With r²SCAN+rVV10, we obtain for a bilayer of WSiGeN4 (N-Ge-N-W-N-Si-N from the bottom) on MoSi2N4 with its upper layer shifted 5/6 of the cell's long diagonal from AbBcBbA AbBcBbA stacking (sites lettered from the bottom, anions in capitals, strained to a common lattice, AbBcBbA BcCaCcB is at 1/3) (remark: not checked against measurements) an energy relative to AbBcBbA BcCaCcB stacking of 43.24 meV per unit cell, an interlayer spacing between the facing atomic planes of 3.199 Å and an electrostatic potential step (vacuum above minus below) of 531.7 mV.